TlAgSeCl6 [P312]
functional: r²SCAN+rVV10
average Tl Bader charge: 0.80 e
average Ag Bader charge: 0.65 e
average Se Bader charge: 1.27 e
average Cl Bader charge: -0.45 e

Na2CaNpF8 [I-4m2]
functional: r²SCAN shifted to the HSE06 gap
refractive index for 589 nm light polarised normal to the c axis: 1.49
index of refraction for c-polarized light (589 nm): 1.50

dolomite-type BaSn(BO3)2
functional: r²SCAN
mean Ba Bader volume: 24.4 Å3
mean Sn Bader volume: 9.6 Å3
mean B Bader volume: 1.7 Å3
mean O Bader volume: 15.3 Å3

Ag3Mg2F7 [I4/mmm]
functional: r²SCAN + SOC
spin splitting of the valence band: 0.00 meV
VB spin-splitting coefficient α: 0.00 eV Å
conduction-electron spin splitting: 0.00 meV
conduction-band spin-splitting constant α: 0.00 eV Å

CeBi2O4Cl [P4/mmm]
functional: r²SCAN+U
Ce spin moment magnitude (with SOC): 0.74 Bohr magnetons

Ag4In5Ga2 [P-1]
functional: r²SCAN
(ρλ)_max (worst transport axis): 15.4 ×10⁻¹⁶ Ω m²

WMoF6 [R-3]
functional: r²SCAN+U
VB effective density of states at 300 K: 2.6e+20 per cm³
energy offset ΔE to the next same-spin valence band: 0.08 eV
energy offset to the valence-band maximum of the other spin channel: 0.87 eV

(H3O)SO3F [Pnma]
functional: HSE
calculated min. direct gap: 7.83 eV
calculated band gap in the presence of spin-orbit coupling: 7.77 eV

Sc2Zn16Sn [R3m]
functional: r²SCAN
reflection dip wavelength λ_dip: 670 nm
reflectivity at the dip wavelength: 59 %

Ag4ScF7 [C2/m]
functional: r²SCAN shifted to the HSE06 gap
nb(589 nm): 1.73
n at 589 nm along the indicatrix axis 38° from the crystallographic c axis: 1.75
refractive index at 589 nm in a direction 25° from the a axis: 1.80

BaLaCrO4 [I4mm]
functional: r²SCAN+U
electron band mass: 0.68 m_0

Fe(SeO4)F [C2/c]
functional: r²SCAN+U
energy offset ΔE to the next same-spin valence band: 0.06 eV